Calculated properties

At the BEEF-vdW level, a neutral Zr vacancy (13-fold site) in Zr4Co7Ge3Si3 (space group R3m) (34-atom cell) (remark: doubtful: the average over energy may be far from the value at the Fermi level itself, and can even change the other way) shows a density of states N(E) averaged over approximately EF ± 0.4 eV of 0.555 states/eV per atom.
At the vdW-DF-cx level, a rubidium-for-potassium substitution (8-fold site) in orthorhombic K2As3 (space group Fmmm) (1 in 12) (remark: doubtful: it includes the strain energy of another functional's geometry) shows a substitution energy E_sub of -0.04 eV.
According to r2SCAN meta-GGA, a (001) slab of Ti2MoGe2Si4 (about 13 Å thick (on the ordered crystal's own axes), with Pt for the outermost Si) has a theoretical bandgap energy of 0.00 eV.
According to BEEF-vdW, tetragonal Ti3PtO (space group I4/mcm) has a density of states N(E) averaged over approximately EF ± 0.4 eV of 0.986 states/eV per atom.